Simulation summary

At the r²SCAN level, CsO$_{12}$Se$_{2}$V$_{3}$ (#173) shows a calculated lowest direct bandgap of 2.87 eV.

At the r²SCAN+rVV10 level, Sc2CoCu (P4/mmm) shows a ρ$_{calc}$ of 5.47 g cm⁻³, an atomisation energy per atom of 4.68 eV atom⁻¹ and a D(E$_{F}$) of 0.509 per eV per atom.

According to G0W0 with spin-orbit coupling, AuI$_{4}$KO$_{12}$ (#1) has a calculated band gap of 4.09 eV.

At the HSE level, the lutetium copper mercury selenide Lu$_{2}$Cu$_{2}$HgSe$_{5}$ (#160) shows a calculated band gap of 1.42 eV.